{"compound": "Hf2MoSe3Te3", "space_group": "P3m1, #156", "method": "vdW-DF3-opt1", "density of states within about 0.2 eV of the Fermi energy [states/eV per atom]": 0.305}
{"compound": "CrRu3", "space_group": "Pm-3m", "method": "GW (G0W0 from PBE)", "density of states within about 0.2 eV of the Fermi energy [states/eV per atom]": 0.904, "average electron speed at the Fermi level [10⁵ m/s]": 4.383}